Calculated properties

Compound	Symmetry	Theory	Density of states at the Fermi level [per eV per atom]
Y3Mg3Rh2Ga	P-62m	r²SCAN	0.56